At the a mean-field microkinetic model on r²SCAN+rVV10//rev-vdW-DF2 (worse than guessing on published processes) level, thermal ALD of Rh on Rh(111) from Rh(MeCp)(chd), then HI, then H2 (doses: 10 Pa for 2 s then 100 Pa for 10 s then 100 Pa for 10 s, with 5 s purges, chd: 1,3-cyclohexadiene) (remark: this model missed its lab check; the model has no sink for the precursor's carbon, so any that stays limits growth; the slab's lower magnetic state isn't used; no growth of Rh, with solid C favoured; that may be false, as this functional puts deposition too far uphill) shows a net GPC (Rh, 200 °C) of 0.00 atoms/nm².